Simulation summary

Zn3GaN4 [P-43m] / MS2 (remark: doubtful: it includes the strain energy of another functional's geometry) / energy of mixing from ZnN and GaN in the F-43m structure 19.88 meV/atom